Al3InAs4 (P-43m), Na replacing In, alloy with ordered site occupancies, growth conditions best suited to forming the defect, μ_Na − μ_Na(elemental) = -0.92 eV, μ_In − μ_In(elemental) = -0.66 eV; r²SCAN with HSE06 band edges (remark: not checked against measurements); formation energy (charge 0, Fermi level at VBM): 2.60 eV; formation energy (charge -2, Fermi level at VBM): 4.11 eV; ΔH_f (E_F = E_VBM + E_g/2): 1.96 eV
α-As2Te3 (C2/m), vanadium (V, which isn't a vacancy) on As's site, on the 4i site with 6 Te neighbours at a mean 2.87 Å, in the growth that favours it most, with chemical potentials relative to the elements of -1.64 eV for V and 0 eV for As; r²SCAN+rVV10 with HSE06 band edges (remark: not checked against measurements); formation energy (charge +2, Fermi level at VBM): 0.45 eV; formation energy (charge 0, Fermi level at VBM): 0.32 eV; formation energy (charge -1, Fermi level at VBM): 0.80 eV; ΔH_f (E_F = E_VBM + E_g/2): 0.32 eV